Calculated properties

Formula	System	Functional	Remark	⁶⁹Ga isotropic HFC constant [MHz]	Smallest-magnitude ⁶⁹Ga A-tensor principal value [MHz]	⁶⁹Ga hyperfine coupling Ayy (intermediate-magnitude principal value) [MHz]	Largest-magnitude ⁶⁹Ga A-tensor principal component [MHz]
a-InGaZnO4 cooled at a rate of 270 × 10¹² K/s	Ga atom (neighbours O at 1.82, 1.82, 1.84 and 1.92 Å; nearest metal In at 3.01 Å; 5.07 Å from the defect) at an O vacancy holding one H (charge 0; as H on metal; the missing O was bonded to 2 In and 2 Zn; nearest metals Zn at 1.9 Å, In at 2.0 Å, In at 2.5 Å, Zn at 2.8 Å and In at 3.5 Å)	HSE06 on r2SCAN geometries	not checked against measurements; a learned potential made the glass; this method's Ga and In couplings were 30 to 70% too small in two measured radicals; the isotropic part lacks core polarization; this form is never the stable one in HSE06	25.3	23.7	24.2	27.9
amorphous-phase Ga2O3	Ga atom (neighbours O at 1.84, 1.85, 1.87 and 1.91 Å; nearest metal Ga at 3.20 Å; 4.09 Å from the defect) at an O vacancy (charge +1; the missing O was bonded to 4 Ga; nearest metals Ga at 1.7 Å, Ga at 2.1 Å, Ga at 2.2 Å, Ga at 2.3 Å and Ga at 3.3 Å)	DFT-r2SCAN	not checked against measurements; a learned potential made the glass; this method's Ga and In couplings were 30 to 70% too small in two measured radicals; the isotropic part lacks core polarization; this form is never the stable one in HSE06	142	138	139	150